* ordered Mg₀.₂Cd₀.₆Zn₀.₂S₀.₆Se₀.₄ (space group Cm, monoclinic): DFT (r2SCAN) volume 24.9 Å³/atom
* Pb₃Mg₂S₃Se₂ (space group R3m, rhombohedral): hybrid DFT (HSE06) volume 24.0 Å³/atom
* Se₂O (space group C2, monoclinic): r²SCAN+rVV10 volume 19.8 Å³/atom
* ordered Sr₀.₂₅Ca₀.₇₅HfSb₂ (space group R3̄m, rhombohedral): DFT (PBEsol) volume 27.4 Å³/atom
* Cu₆NiCo (space group R3m, rhombohedral): DFT (r2SCAN) volume 11.2 Å³/atom
* MgCN₂ (space group Pnma, orthorhombic): PET-MAD-S 1.6 (machine-learned potential) volume 10.6 Å³/atom
* Cu₃CaSi₃GeO₁₂ (space group R3̄, rhombohedral): GAM volume 9.0 Å³/atom
* Ga₃NiSr (space group I4mm, tetragonal): DFT (PBEsol) volume 18.7 Å³/atom
* In₂Pt₈CeLa (space group P4̄m2, tetragonal): DFT (PBEsol) volume 18.3 Å³/atom
* Sn₄Au₅Cu (space group I4, tetragonal): DFT (r2SCAN) volume 20.8 Å³/atom
* Au₅LuY₂ (space group Amm2, orthorhombic): OFR2 volume 21.2 Å³/atom
* PtCs₂F₄Cl₂ (space group I4/mmm, tetragonal): DFT (r2SCAN) volume 22.8 Å³/atom
* Ru₄Ta₃Sc (space group P4/mmm, tetragonal): PET-OMat-S (machine-learned potential) volume 16.0 Å³/atom
* AlNi₂Ti₂ (space group P4/mbm, tetragonal): DFT (r2SCAN) volume 13.8 Å³/atom
* ordered LaCo₂Si₀.₅Ge₀.₅N (space group Amm2, orthorhombic): DFT (PBEsol) volume 13.8 Å³/atom
* Lu5ScRu4Al2 (space group I4/mmm): DFT (PBEsol) volume 18.6 Å³/atom